{"formula": "the reaction Ni(CO)4(g) + 4 O3(g) → Ni(s) + 4 CO2(g) + 4 O2(g)", "xc": "ωB97M(2) with measured sublimation enthalpies", "remark": "the same calculation in ωB97M-V missed its lab check", "ΔH_r at 298 K [eV]": -15.03}
{"formula": "reaction 2 Ni(PF3)4(g) + 3 AlI3(g) + 9/2 H2(g) → Ni2Al3(s) + 8 PF3(g) + 9 HI(g)", "xc": "ωB97M-V with measured sublimation enthalpies and rev-vdW-DF2's formation energy of the solid", "remark": "this method missed its lab check", "ΔH_r at 298 K [eV]": 7.28}